Mo2V4TiHfN4 [#31], SL with (m, n) = (2, 2) by LDA (remark: doubtful: it includes the strain energy of another functional's geometry) -> formation enthalpy -1.22 eV atom⁻¹